Calculated properties

- underdense amorphous InGaZnO₄ of density 5.24 g/cm³, O atom (bonded to 1 In, 1 Ga and 1 Zn; 3.05 Å from the defect) at an O vacancy (charge +2; the missing O was bonded to 2 Ga and 1 Zn; nearest metals Zn at 2.3 Å, Ga at 2.5 Å, Ga at 2.7 Å, In at 3.3 Å and Ga at 3.8 Å): DFT-r2SCAN (remark: not checked against measurements; a learned potential made the glass; includes a lasting rearrangement of the glass; without the cell's charged background, about 0.2 eV higher per unit of positive charge; with the core hole its sign may differ) initial-state contribution to the O 1s binding energy shift from the average over O atoms in the defect-free film 0.49 eV, change in the atom's initial-state O 1s binding energy on introducing the defect 0.24 eV